First-principles data

compound; system; theory; remark; result
bare W(110); "reaction [C6H5N]H* + Ta(NtBu)(NMe2)3 → [C6H5N]Ta(NtBu)(NMe2)2* + HNMe2 (Ta(NtBu)(NMe2)3 = (tert-butylimido)tris(dimethylamido)tantalum) at a full inhibitor layer of aniline (bound by aniline → C6H6N* + ½ H2; 2.0 per nm²), 1.48 nm² cell"; rev-vdW-DF2//r²SCAN+rVV10; not checked against measurements; "ETS − E(separated reactants) 0.01 eV; activation barrier relative to the adsorbed state 0.97 eV; reaction energy from the separated reactants to the adsorbed products -1.20 eV; overall energy change of reaction from isolated reactants to isolated products -0.82 eV"
monoclinic hafnia; Al incorporated on the Hf sublattice (AlHf), charge +1, spin 1, about C1 symmetry, nucleus: O with 1 Al at 2.10 Å and 2 Hf at 2.25 to 2.36 Å, with the most spin; HSE06; a lower, rearranged state exists; p-projected spin magnetization within the atom's PAW sphere 0.717 electrons